At the DFT-PBE level, TlCsCl₃ in Fm-3m shows a harmonic mean of the directional hole effective masses of 0.592 mₑ.
At the DFT-PBE level, Pt₃PdS₃Te in Pm (remark: doubtful: it includes the strain energy of another functional's geometry) shows a formation enthalpy of -0.3 eV/atom.
At the r2SCAN+rVV10 level, W3MoTe8 in P-6m2 (+2.4% uniaxial strain along [11-20]) (remark: doubtful) shows a harmonic mean of the directional hole effective masses of 1.192 mₑ.
According to DFT-PBE, In₄Cl₃Br in P4/mmm (remark: doubtful) has a harmonic mean of the directional hole effective masses of 0.197 mₑ.
At the PBE+U level, Mg2FeNb2O8 in C2/c shows a cell volume per atom of 12 Å³ per atom.
At the MACE-MPA-0 (machine-learned potential) level, PbNbAsO6 in P312 shows a Hill shear modulus of 38.33 GPa, an isotropic Young's modulus in the Voigt–Reuss–Hill (VRH) scheme of 101.2 GPa, a C11 of 200.2 GPa, a C12 of 105.1 GPa, a C13 of 48.01 GPa and a C33 of 109.1 GPa.
At the DFT (r2SCAN) level, SiH in P-3m1 (-3% equibiaxial strain in (0001)) shows a CBM effective mass of 0.29 mₑ.
At the DFT-PBEsol level, SnGeSi₅C₅ in Cm (+2% equibiaxial strain in (001)) shows a cell volume per atom of 17 Å³ per atom.
At the SevenNet-0 (machine-learned potential) level, Pb₂CaSrO₆ in P4/mmm shows a lowest Γ-point phonon frequency excluding acoustic modes (imaginary reported as negative) of -175.4 cm⁻¹.
According to rSCAN, Fe3Co3Pt2 in Pmmm has a total magnetic moment per atom of 1.9 μB/atom.
At the DFT-PBE level, TiZn₂GeO₆ in R3 shows a formation enthalpy of -1.9 eV/atom.
At the DFT-PBEsol level, Gd2AsO2 in I4/mmm shows an average DOS within approximately ±0.2 eV of the Fermi level of 0.174 states/eV per atom, an electron spin polarization in an energy window around EF of -2.73 % and a maximum atom-resolved spin moment of 6.772 Bohr magnetons.
At the DFT-PBE level, Al₂Ga₃InP₆ in Cm (+1.6% equibiaxial strain in (100)) shows a lattice constant a of 20.42 angstrom, a lattice parameter b of 4.007 angstrom, a c-axis lattice parameter of 6.941 angstrom, a ρ of 3.505 g/cm^3, a mean nearest-neighbor separation of 2.402 angstrom and a shortest Al–neighbor distance in the first coordination shell of 2.367 angstrom.
At the r2SCAN+D3(BJ) level, SnZrSSe₃ in P3m1 (+1.2% equibiaxial strain in (0001)) shows a harmonic mean of the directional hole effective masses of 0.697 mₑ, a strain energy of 3.133 meV/atom and an avg. in-plane stress (+ = tension) of 1.664 GPa.
At the DFT-PBEsol level, TaNb2CN2 in Immm shows a lattice constant a of 3.118 angstrom, a lattice parameter b of 4.398 angstrom, a c-axis lattice parameter of 9.350 angstrom, a ρ of 10.54 g/cm^3, a mean nearest-neighbor separation of 2.179 angstrom and a shortest C–neighbor distance in the first coordination shell of 2.166 angstrom.
At the DFT (LDA) level, Ga₂ScN₃ in P3m1 shows a formation enthalpy of -1.1 eV/atom.